DFT results

With HSE06, we obtain for Sb on Sn's site next to Sb on Sn's site in rutile SnO2 [P42/mnm] (remark: shallow levels aren't counted) an only stable charge state of 2 e. With r2SCAN with HSE06 band edges, we obtain for a cadmium-on-silicon substitution (Cd_Si) in quartz (silica) [P3_221, No. 154] (growth conditions most conducive to defect formation) (remark: further charges may be stable) a formation energy in the -1 charge state with the Fermi level at the valence band maximum of 7.65 eV and a formation energy in the -2 charge state with the Fermi level at the valence band maximum of 11.96 eV. Calculations on the (10-10) surface of 2H-CuAlO2 [P63/mmc] (ending in CuO2 over 2 Al, from the bulk band edges) with HSE06 yield a CBM depth below vacuum of 2.51 eV. Calculations on the (101) surface of Pr4N2Te3 [Pnma] (ending in 2 Te over Te) with r2SCAN+rVV10 (remark: 4f levels left out) yield a half the trace of the surface stress tensor (tensile positive) of 0.9 N/m. With HSE06, we obtain for the hydrogen interstitial complexed with a vacancy on the germanium sublattice (H_i–V_Ge) in zinc-blende Si0.5Ge0.5 (ordered alloy) (remark: v_Ge–H_i(-1) can rearrange into a lower defect; v_Ge–H_i(-2) can rearrange into a lower defect) a (-/2-) charge transition level above the VBM of 0.96 eV and a (-/2-) charge transition level below the CBM of 0.13 eV. Calculations on a selenium-on-sulfur antisite defect (Se_S) in tungsten sulfoselenide [P-6m2, No. 187] (growth conditions most conducive to defect formation) with r2SCAN+rVV10 with HSE06 band edges yield a defect formation enthalpy with the Fermi energy at midgap of -0.05 eV. Calculations on the (01-12) face of Y5Zr3N8 [R-3m, No. 166] (top layer Y2Zr2N4, then Y3ZrN4) with r2SCAN yield a workfunction of 1.83 eV. Calculations on BaTa6O16 [Amm2, No. 38] with r2SCAN yield a formation energy per atom of -3.16 eV atom⁻¹. With r2SCAN, we obtain for the (010) face of β-magnesium molybdate (top layer 2 O (out of 6 O), then Mg, half a plane of Mo, 4 O (out of 6 O) and Mg2Mo2O4) a surface energy σ of 0.45 J/m². With r2SCAN+rVV10, we obtain for P and Sr on each other's sites in SrP [P-62m] (charge: 0) (remark: ends as another defect, in which an exchanged atom lies far from the site that it was given) a close anti-site pair energy of 7.26 eV. Calculations on a vacancy on the oxygen sublattice (V_O) in orthorhombic yttrium orthoaluminate (Wyckoff 4c, x = 0.48, y = 0.25, z = 0.58) with HSE06 (remark: further charges may be stable) yield a (2+/+) charge transition level above the VBM of 3.49 eV, a (2+/+) charge transition level below the CBM of 3.94 eV, a (+/0) charge transition level above the VBM of 4.13 eV, a (+/0) charge transition level below the CBM of 3.30 eV, a (0/-) charge transition level above the VBM of 6.62 eV and a (0/-) charge transition level below the CBM of 0.81 eV. Calculations on the (001) face of Ti2Ni2GaSb [I-42d, No. 122] (top layer 2 Ni, then Ti, from the bulk band edges) with r2SCAN yield a VBM depth below vacuum of 4.56 eV. Calculations on the (20-1) surface of Y4N2Te2Se [C2/m] (ending in half a plane of Se over YTe, from the bulk band edges) with HSE06 yield a VBM depth below vacuum of 4.97 eV. Calculations on W on Sb's site in BaNbSbO6 [P-31c] with r2SCAN with HSE06 band edges (remark: further charges may be stable) yield a number of unpaired electrons in the +1 charge state of 0.00 and a number of unpaired electrons in the 0 charge state of 1. Calculations on a cadmium-on-sulfur antisite defect (Cd_S) in CdBeS2 [I-42d, No. 122] with r2SCAN with HSE06 band edges yield a 0–0 transition energy for hole capture starting from charge state +1 of 2.19 eV, a relaxation energy for hole capture in charge state +1 of 0.56 eV, an average phonon energy for hole capture in charge state +1 of 36 meV, a classical barrier height Eb for nonradiative h⁺ capture at q = +1 of 1.19 eV, a vertical emission energy for radiative hole capture by the +1 state of 1.63 eV and an emission linewidth at 300 K for hole capture by the +1 charge state of 0.43 eV. Calculations on a dilute Mo solute in CoPt3 [Pm-3m, No. 221] with r2SCAN (remark: it replaces Co) yield a ΔH_soln (at solute saturation) of 0.07 eV, a solute misfit volume of 3.4 Å³ per solute atom and an impurity magnetic moment of 0.1 Bohr magnetons.